Crystal	Symmetry	Case	Method	Remark	Result
intermetallic SrMg5	P6/mmm	-	DFT (LDA)	-	density of states within about 0.2 eV of the Fermi energy 0.545 states/eV per atom
LaAgGa6	P4/mmm	-	DFT-PBEsol	-	density of states within about 0.2 eV of the Fermi energy 0.246 states/eV per atom; polycrystalline shear modulus in the Voigt-Reuss-Hill approximation 37.71 GPa; E_Hill 97.57 GPa; stiffness matrix element C11 115.2 GPa; stiffness matrix element C12 61.59 GPa; stiffness matrix element C13 53.37 GPa
intermetallic ZnCu	P-6m2	-	AM05	-	density of states within about 0.2 eV of the Fermi energy 0.300 states/eV per atom; average vF 10.32 10⁵ m/s
In4NAs3	R3m	-2.4% biaxial strain in the (0001) plane, other dimensions held	DFT (r2SCAN)	-	density of states within about 0.2 eV of the Fermi energy 0.084 states/eV per atom; energy difference ΔE with respect to the unstrained lattice 14.00 meV per atom; average in-plane normal stress (+ tensile, − compressive) -3.931 GPa
yttrium hafnium niobium silicide (Y2HfNbSi2)	P-4m2	on the lattice of Y2TaNbSi2	OFR2	-	density of states within about 0.2 eV of the Fermi energy 0.923 states/eV per atom
ScPt2Zn3	P6/mmm	+1% biaxial strain in the (0001) plane, other dimensions held	WC	-	density of states within about 0.2 eV of the Fermi energy 0.558 states/eV per atom
intermetallic Hf2V3Mn	R-3m	-	r2SCAN+rVV10	-	density of states within about 0.2 eV of the Fermi energy 1.114 states/eV per atom
intermetallic Zr2InAl	P4/mmm	-	DFT-PBEsol	-	density of states within about 0.2 eV of the Fermi energy 0.725 states/eV per atom; average vF 4.016 10⁵ m/s; polycrystalline shear modulus in the Voigt-Reuss-Hill approximation 55.73 GPa; E_Hill 142.5 GPa; stiffness matrix element C11 175.9 GPa; stiffness matrix element C12 72.43 GPa
scandium oxide (Sc6O)	P-31m	at 1 GPa	DFT-PBEsol	-	density of states within about 0.2 eV of the Fermi energy 1.457 states/eV per atom
IrO2	P42/mnm	+2% uniaxial strain along [100], other dimensions held	HISS	-	density of states within about 0.2 eV of the Fermi energy 0.367 states/eV per atom; energy difference ΔE with respect to the unstrained lattice 4.996 meV per atom; axial stress under uniaxial loading (tensile positive) 7.653 GPa
intermetallic PdCuAl2	P4/mmm	-	DFT-PBEsol	-	density of states within about 0.2 eV of the Fermi energy 0.210 states/eV per atom; average vF 10.92 10⁵ m/s; polycrystalline shear modulus in the Voigt-Reuss-Hill approximation 54.35 GPa; E_Hill 145.8 GPa; stiffness matrix element C11 254.7 GPa; stiffness matrix element C12 64.71 GPa
tantalum molybdenum nitride (Ta2MoN3)	R32	-1% uniaxial strain along [0001]	WC	-	density of states within about 0.2 eV of the Fermi energy 0.386 states/eV per atom
intermetallic BaPt2In2	I4/mmm	-	hybrid DFT (HSE06)	-	density of states within about 0.2 eV of the Fermi energy 0.488 states/eV per atom
CaPtP	P63/mmc	-	hybrid DFT (HSE06)	-	density of states within about 0.2 eV of the Fermi energy 0.365 states/eV per atom
MgPd2Ag	P4/mmm	on the lattice of MgPd2Zn	hybrid DFT (HSE06)	-	density of states within about 0.2 eV of the Fermi energy 0.200 states/eV per atom; average vF 10.87 10⁵ m/s
ZrIn2Ga	I4/mmm	-	vdW-DF2	-	density of states within about 0.2 eV of the Fermi energy 0.362 states/eV per atom; average vF 6.330 10⁵ m/s
intermetallic Zr2MoMg	P4/mmm	-	mBEEF	-	density of states within about 0.2 eV of the Fermi energy 0.897 states/eV per atom; average vF 3.401 10⁵ m/s
Ru2NiAl3	P4/mmm	-	DFT (r2SCAN)	-	density of states within about 0.2 eV of the Fermi energy 0.530 states/eV per atom
intermetallic NbCu2	Immm	-	DFT-PBEsol	doubtful: the k-mesh, or the interpolation on it, may be too coarse	density of states within about 0.2 eV of the Fermi energy 0.552 states/eV per atom; average vF 3.962 10⁵ m/s
intermetallic WMnMoAl	F-43m	on the lattice of WMnFeAl	DFT-PBEsol	-	density of states within about 0.2 eV of the Fermi energy 0.950 states/eV per atom; average vF 3.437 10⁵ m/s; largest local magnetic moment (spin contribution) 0.000 μB
intermetallic SrAu2Al2	I4/mmm	-	rev-vdW-DF2	-	density of states within about 0.2 eV of the Fermi energy 0.499 states/eV per atom
yttrium zinc silicide (Y3Zn2Si)	P4/mmm	-	DFT (r2SCAN)	-	density of states within about 0.2 eV of the Fermi energy 0.545 states/eV per atom
Ti4RuCu	P4/mmm	-	DFT (LDA)	-	density of states within about 0.2 eV of the Fermi energy 0.777 states/eV per atom
Pt3TeSSe4	P3m1	+2% biaxial strain in the (0001) plane, other dimensions held	HSEsol	-	density of states within about 0.2 eV of the Fermi energy 0.136 states/eV per atom